DFT results

1. BeCd4Se2Te3 (space group Cm), (010) surface, 4.3 Å film: PBEsol E_surf 0.25 J m⁻²
2. rocksalt indium monotelluride, (110)-oriented surface, 6.7 Å thin film: PBE E_surf 0.31 J m⁻²
3. CoAgCu2 (space group P-6m2), (11-20) surface, 3.9 Å film: EAM (force field) E_surf 1.55 J m⁻²
4. B₃Al₂As₅ (space group C2), (100)-oriented surface, 16.5 Å thin film: r2SCAN E_surf 1.56 J m⁻²
5. alpha-cristobalite silica, (001)-oriented surface, 5.3 Å thin film: PBE+D3 (remark: doubtful: it includes the strain energy of another functional's geometry) E_surf 2.05 J m⁻² [experimental value: SiO2 (amorphous): mean surface energy 0.26 J/m² (296 K, total surface energy (enthalpy), heat of solution)]
6. InBP₂ (space group R3m), (11-20)-oriented surface, 5.4 Å thin film: r2SCAN+SOC (remark: doubtful: it includes the strain energy of another functional's geometry) E_surf 0.22 J m⁻²
7. WSiC₂ (space group P3m1), (11-20)-oriented surface, 4.6 Å thin film: PBEsol E_surf 2.25 J m⁻²
8. dhcp silver, (0001)-oriented surface, 16.3 Å thin film: PBEsol E_surf 1.01 J m⁻² [experimental value: Ag (Fm-3m): mean surface energy 1.14 J/m² (crystal-vapour)]
9. MoPt (space group Pmma), (001)-oriented surface, 4.9 Å thin film: PET-OMat-S (machine-learned potential) E_surf 2.01 J m⁻²
10. TiPtSiGe (space group Pmn2₁), (100)-oriented surface, 5.4 Å thin film: PET-OMAD-S (machine-learned potential) E_surf 1.62 J m⁻²
11. rutile TiO2 (space group P42/mnm), (001) surface, 5.9 Å film: PBE E_surf 0.86 J m⁻² [experimental value: TiO2 (rutile, P42/mnm): mean surface energy 2.2 J/m² (calorimetry)]
12. PtNi2 (space group P-3m1), (10-11) surface, 10.7 Å film: EAM (force field) E_surf 2.36 J m⁻²
13. face-centered cubic aluminum, (111)-oriented surface, 7.0 Å thin film: MS2 E_surf 0.93 J m⁻² [experimental value: Al (Fm-3m): mean surface energy 1.14 J/m² (at 23-32% of melting temperature, possibly oxidized surface, void annealing)]
14. AlGaO3 (space group R3c), (11-20) surface, 9.8 Å film: PBEsol+D3(BJ) (remark: doubtful: it includes the strain energy of another functional's geometry) E_surf 2.39 J m⁻²
15. NbMo₂ (space group P-3m1), (0001)-oriented surface, 14.0 Å thin film: PBE E_surf 3.07 J m⁻²
16. ordered Hf₀.₅Ti₀.₅Si (space group P2₁/m), (010)-oriented surface, 3.7 Å thin film: PBE (remark: doubtful: it includes the strain energy of another functional's geometry) E_surf 1.91 J m⁻²